First-principles data

Zn$_4$SnGeSi$_2$N$_8$ (#1) by PET-MAD-S 1.6 (machine-learned potential) → cell volume per atom 11.3 A^3/atom